Calculated properties

compound  symmetry  case  theory  E_vac − E_CBM [eV]
barium zinc fluoride  Cmc21  (010) face, thickness t = 21.8 Å  PBEsol  2.63